Computed values

According to r2SCAN+rVV10, a Zn-for-Cu substitution in spinel GeCu2O4 in I41/amd (1 in 8) (remark: not the ground state) has a net spin magnetization integrated over the cell of 7 μB and a largest local spin magnetic moment μ_spin of 0.700 μB.

According to r2SCAN+rVV10, a Co-for-Ga substitution in wurtz-stannite AgCd2GaS4 (1 in 4) has a net spin magnetization integrated over the cell of 4 μB and a largest local spin magnetic moment μ_spin of 2.603 μB.

According to SOGGA, a Cr-for-vanadium substitution (site 3 of 3) in V3SnO8 in P1 (1 in 9) has a net spin magnetization integrated over the cell of 10 μB and a largest local spin magnetic moment μ_spin of 2.750 μB.

According to PBEsol+U+SOC, a Co-for-Ti substitution in tausonite (strontium titanium trioxide) (1 in 8) has a net spin magnetization integrated over the cell of 4.979 μB, a largest local spin magnetic moment μ_spin of 3.352 μB and a magnitude of the largest atomic orbital magnetic moment of 0.111 μB.

At the optB88-vdW+U level, a Hf-for-La substitution in LiLa2FeO6 in R-3 (1 in 8) (remark: not the ground state) shows a net spin magnetization integrated over the cell of 11 μB and a largest local spin magnetic moment μ_spin of 2.828 μB.

At the DFT-PBEsol level, a Bi-for-In substitution in inverse perovskite Ti3InN (1 in 8) (remark: doubtful: the moment doesn't fit the electron count, so bands are partly filled on this k-mesh) shows a net spin magnetization integrated over the cell of 0.577 μB and a largest local spin magnetic moment μ_spin of 0.038 μB.

At the DFT (LDA) level, a neutral vacancy on the B sublattice in Al3BP2As2 in Pmm2 (72-atom cell) (remark: doubtful) shows a net spin magnetization integrated over the cell of 0.000 μB and a largest local spin magnetic moment μ_spin of 0.000 μB.

At the DFT-PBEsol level, a Br-for-O substitution in alpha-cristobalite germanium(IV) oxide in P41212 (1 in 16) shows a net spin magnetization integrated over the cell of 1 μB and a largest local spin magnetic moment μ_spin of 0.148 μB.

According to DFT-r2SCAN, a neutral Li interstitial defect in CaCoTeO6 in P312 (27-atom cell) has a net spin magnetization integrated over the cell of 2 μB.

At the TM level, a Sb-for-As substitution in CuCo2As2O8 in P-1 (1 in 8) (remark: doubtful) shows a net spin magnetization integrated over the cell of 26 μB and a largest local spin magnetic moment μ_spin of 2.677 μB.

According to DFT (LDA), a Pb-for-Ga substitution in digallium pentatelluride in I4/m (1 in 16) (remark: doubtful) has a net spin magnetization integrated over the cell of 0.002 μB and a largest local spin magnetic moment μ_spin of 0.000 μB.

According to DFT-r2SCAN, a P-for-Se substitution (site 2 of 2) in Sn4PtS8Se2 in Cm (1 in 4) has a net spin magnetization integrated over the cell of 1 μB and a largest local spin magnetic moment μ_spin of 0.273 μB.